Computed values

Formula; System; Functional; Remark; Interlayer spacing between layers 1 and 2 from the bottom (nearest atomic planes) [angstrom]; Interlayer spacing between layers 2 and 3 from the bottom (nearest atomic planes) [angstrom]; Interlayer spacing between layers 3 and 4 from the bottom (nearest atomic planes) [angstrom]
AbbA BaaB AbbA BaaB-stacked 4-layer GaS; sites lettered from the bottom, anions in capitals; optB86b-vdW; not checked against measurements; 3.151; 3.145; 3.151